{"formula": "O at the asymmetric 33.6° grain boundary (-2 -13 5)/(-3 -3 2) (Σ33) in bcc Mo", "case": "most stable arrangement found, 2.86 solute atoms per nm²", "xc": "DFT (PBEsol)", "remark": "not checked against measurements", "mean solute segregation energy relative to the most stable bulk Mo site (negative for binding) [eV]": -2.79}